{"formula": "GeSnC", "sg": "F222, orthorhombic", "xc": "r2SCAN meta-GGA", "energy per atom referenced to the I41md atomic arrangement [meV atom⁻¹]": 5.044}
{"formula": "WSiO4", "sg": "I41md, tetragonal", "case": "Imm2 ordered phase", "xc": "vdW-DF", "remark": "doubtful: it includes the strain energy of another functional's geometry", "energy per atom referenced to the I41md atomic arrangement [meV atom⁻¹]": -0.110}
{"formula": "IrAlO4", "sg": "Cmmm, orthorhombic", "xc": "AM05", "remark": "doubtful: it includes the strain energy of another functional's geometry", "energy per atom referenced to the I41md atomic arrangement [meV atom⁻¹]": 51.72}
{"formula": "MoGeO4", "sg": "Pmmm, orthorhombic", "xc": "DFT (PBEsol)", "remark": "doubtful", "energy per atom referenced to the I41md atomic arrangement [meV atom⁻¹]": -18.56}
{"formula": "TiIrO4", "sg": "P-421m, tetragonal", "xc": "SevenNet-l3i5 (machine-learned potential)", "energy per atom referenced to the I41md atomic arrangement [meV atom⁻¹]": 8.846}
{"formula": "ZrSnO4", "sg": "P-421m, tetragonal", "xc": "AM05", "remark": "doubtful: it includes the strain energy of another functional's geometry", "energy per atom referenced to the I41md atomic arrangement [meV atom⁻¹]": 1.360}